First-principles data

When YTiFe<sub>11</sub>C [Imm2] is calculated with DFT-r2SCAN, the magnetic moment is 1.80 μB per atom.

When Cu<sub>2</sub>ZnGeSe<sub>2</sub>S<sub>2</sub> [Fmm2] is calculated with DFT-r2SCAN, the distance to the next valence band is 0.01 eV.

We ran DFT-r2SCAN on WPt<sub>6</sub>Cu<sub>5</sub> [Cmmm] and found that its permittivity at 633 nm (ε1) is -6.3 and its permittivity at 633 nm (ε2) is 35.

When Mn3Ni [I4/mmm] is calculated with DFT-r2SCAN, the elastic constant (C11) is 214 GPa, the elastic constant (C12) is 28.7 GPa, the elastic constant (C13) is 88.5 GPa, the elastic constant (C33) is 149 GPa, the elastic constant (C44) is 107 GPa and the elastic constant (C66) is 22.6 GPa.

We ran r2SCAN+rVV10 on Pd<sub>2</sub>ZrSe<sub>3</sub> [P2<sub>1</sub>/m] and found that its plasma frequency is 2.58 eV, its rms Fermi velocity is 2.97 ×10⁵ m/s, its resistivity times mean free path is 23.2 ×10⁻¹⁶ Ω m², its lowest plasma frequency is 1.35 eV, its highest plasma frequency is 3.74 eV and its resistivity times mean free path along best axis is 11.9 ×10⁻¹⁶ Ω m².

We ran DFT-r2SCAN on Ti<sub>4</sub>Fe<sub>3</sub>Co<sub>2</sub> [P-3m1] and found that its field gradient Vzz (Co) is -0.82 ×10²¹ V/m², its field gradient's asymmetry (Co) is 0.00, its quadrupole coupling size (Co) is 8.34 MHz and its highest NQR line (Co) is 1.79 MHz.

When YNi<sub>2</sub>Al<sub>10</sub> [Cmcm] is calculated with DFT-r2SCAN, the mean Bader charge (Y) is 1.51 e, the mean Bader charge (Ni) is -2.53 e and the mean Bader charge (Al) is 0.35 e.

When Au<sub>3</sub>Zn<sub>2</sub>Ga<sub>2</sub> [C2/m] is calculated with DFT-r2SCAN, the electrons per atom (filled shells, Au 5d) is 9.7, the band centre from the Fermi level (filled shells, Au 5d) is -5.42 eV, the electrons per atom (filled shells, Zn 3d) is 10, the band centre from the Fermi level (filled shells, Zn 3d) is -7.91 eV, the electrons per atom (filled shells, Ga 4s) is 1.4 and the band centre from the Fermi level (filled shells, Ga 4s) is -6.66 eV.

We ran r2SCAN+U on NpSnF<sub>6</sub> [Fm-3m] and found that its nearest neighbours (Np–F) is 2.18 Å and its nearest neighbours (Sn–F) is 2.38 Å.

We ran DFT-r2SCAN on Zr<sub>6</sub>Rh<sub>5</sub>Ir [Immm] and found that its mean Bader charge (Zr) is 1.60 e, its mean Bader charge (Rh) is -1.50 e and its mean Bader charge (Ir) is -2.07 e.

We ran DFT-r2SCAN on WMo [Cmme] and found that its field gradient Vzz (W) is -1.18 ×10²¹ V/m², its field gradient's asymmetry (W) is 0.35, its field gradient Vzz (Mo) is 0.38 ×10²¹ V/m², its field gradient's asymmetry (Mo) is 0.54, its quadrupole coupling size (Mo) is 0.203 MHz and its highest NQR line (Mo) is 0.058 MHz.

We ran DFT-r2SCAN on CoNiSn4 [P4/mmm] and found that its elastic constant (C11) is 161 GPa, its elastic constant (C12) is 79.9 GPa, its elastic constant (C13) is 63.4 GPa, its elastic constant (C33) is 176 GPa, its elastic constant (C44) is 42.3 GPa and its elastic constant (C66) is 57.2 GPa.

When Pd<sub>8</sub>Ga [I4/mmm] is calculated with DFT-r2SCAN, the nearest neighbours (Pd–Pd) is 2.71 Å and the nearest neighbours (Pd–Ga) is 2.73 Å.

When ordered Hf<sub>0.5</sub>Ti<sub>0.5</sub>CoCuAl [P-4m2] is calculated with DFT-r2SCAN, the formation energy is -0.41 eV per atom.

When Cd<sub>2</sub>ScTaO<sub>6</sub> [P2<sub>1</sub>/c] is calculated with DFT-r2SCAN, the mean Bader charge (Cd) is 1.34 e, the mean Bader charge (Sc) is 2.13 e, the mean Bader charge (Ta) is 3.03 e and the mean Bader charge (O) is -1.31 e.

We ran DFT-r2SCAN on SrAcPd2 [Amm2] and found that its interband ε2 (0.5 eV) is 44, its interband ε2 (0.75 eV) is 19, its interband ε2 (1 eV) is 14, its interband ε2 (1.25 eV) is 18, its interband ε2 (1.5 eV) is 16 and its interband ε2 (2 eV) is 11.

We ran DFT-r2SCAN on Mo<sub>2</sub>Ni<sub>5</sub>Pt<sub>2</sub> [C2/m] and found that its formation energy is -0.08 eV per atom.

When LaBi<sub>3</sub>Fe<sub>4</sub>O<sub>12</sub> [Pm] is calculated with r2SCAN+U, the energy above hull is 21 meV/atom, the density is 8.11 g/cm³ and the formation energy with spin-orbit coupling is -1.769 eV/atom.

We ran DFT-r2SCAN on Y<sub>3</sub>ScRh<sub>8</sub> [R3m] and found that its plasma frequency is 3.60 eV, its rms Fermi velocity is 4.19 ×10⁵ m/s, its resistivity times mean free path is 16.6 ×10⁻¹⁶ Ω m², its lowest plasma frequency is 3.50 eV, its highest plasma frequency is 3.64 eV and its resistivity times mean free path along best axis is 16.1 ×10⁻¹⁶ Ω m².

When Ag<sub>2</sub>HfTe<sub>3</sub> [C2/m] is calculated with r2SCAN+rVV10, the electron density of states mass is 2.4 m_e, the effective density of conduction states at 300 K is 9.4e+19 per cm³, the distance to the next conduction band is 0.22 eV, the hole mass is 0.54 m_e, the hole density of states mass is 1.3 m_e and the effective density of valence states at 300 K is 3.5e+19 per cm³.

We ran DFT-r2SCAN on Ba<sub>2</sub>In<sub>2</sub>Sn<sub>7</sub> [C2/m] and found that its states at the Fermi level is 0.38 per eV per atom.

When KMgSbTe3 [P21/m] is calculated with r2SCAN+rVV10 shifted to the HSE06 gap, the refractive index at long wavelengths is 3.06, the electronic permittivity is 9.38, the refractive index at 589 nm is 4.35, the birefringence at long wavelengths is 0.525, the birefringence at 589 nm is 2.127 and the onset of direct absorption at 1 per μm is 1.82 eV.

We ran r2SCAN+rVV10 on Rb2CmBr6 [P-3m1] and found that its nearest neighbours (Cm–Br) is 2.79 Å and its nearest neighbours (Rb–Br) is 3.72 Å.

We ran DFT-r2SCAN on alpha′-Ca(BH<sub>4</sub>)<sub>2</sub> and found that its electron effective mass is 0.91 electron masses.

When Eu(H2SO4)2(HSO4)2 [P-1] is calculated with r2SCAN+rVV10, the nearest neighbours (H–O) is 0.99 Å, the nearest neighbours (S–O) is 1.44 Å and the nearest neighbours (Eu–O) is 2.46 Å.

We ran DFT-r2SCAN on tetragonal SnP and found that its daylight through a 10 nm film is 20 %, its width of hyperbolic range is 0.90 eV and its mean interband ε2 from 800 to 2500 nm is 0.27.

We ran r2SCAN+U on Mg<sub>2</sub>FeTeO<sub>6</sub> [P1] and found that its elastic constant (C11) is 271 GPa, its elastic constant (C12) is 121 GPa, its elastic constant (C13) is 99.6 GPa, its elastic constant (C22) is 255 GPa, its elastic constant (C23) is 92.6 GPa and its elastic constant (C33) is 244 GPa.

When InGa3O6 [P-1] is calculated with DFT-r2SCAN, the elastic constant (C44) is 53.6 GPa, the elastic constant (C55) is 58.4 GPa, the elastic constant (C66) is 81.4 GPa, the elastic constant (C14) is -8.7 GPa, the elastic constant (C15) is -0.1 GPa and the elastic constant (C16) is 1.7 GPa.

When Ta<sub>3</sub>SiC<sub>2</sub> [P6<sub>3</sub>/mmc] is calculated with DFT-r2SCAN, the colour CIELAB (L*) is 80, the colour CIELAB (a*) is 2, the colour CIELAB (b*) is -1 and the colour CIELAB (C*) is 2.

We ran r2SCAN + spin-orbit coupling on Rb<sub>2</sub>NaGaO<sub>3</sub> [C2/m] and found that its valence spin splitting is 0.00 meV, its valence spin splitting coefficient α is 0.00 eV Å, its conduction spin splitting is 0.00 meV and its conduction spin splitting coefficient α is 0.00 eV Å.

We ran DFT-r2SCAN on YPdSi<sub>3</sub> [P2/m] and found that its mean interband ε2 from 800 to 2500 nm is 28.

We ran r2SCAN + spin-orbit coupling on BiCuZrS<sub>4</sub> [Imma] and found that its valence spin splitting is 0.00 meV, its valence spin splitting coefficient α is 0.00 eV Å, its conduction spin splitting is 0.00 meV and its conduction spin splitting coefficient α is 0.00 eV Å.